formula & symmetry & case & functional & remark & WF [eV] \\
\hline
Ba2Pd6GaAs & R-3m & (11-20) surface, 9.9 Å film & vdW-DF3-opt2 & - & 4.18 \\
N3 Y1 Zr2 & I4/mmm & (001) facet, slab thickness = 13.9 Å & r²SCAN & doubtful & 2.17 \\
Ba1 Cu1 Mn1 Se3 & Cmcm & (110) facet, slab thickness = 11.4 Å & r²SCAN & - & 4.29 \\
RuBiSb & P21/c & (010) surface, 10.2 Å film & GGA-PBEsol & doubtful & 4.45 \\